Simulation summary

Ge3Si5 in Amm2, neutral point defect V(Ge) (site 1 of 2), Ge-rich chemical potentials, 32 atoms per supercell, biaxial ε_∥ = +4.5% in (001) by MS2 (remark: doubtful: it includes the strain energy of another functional's geometry) -> energy of formation 4.21 eV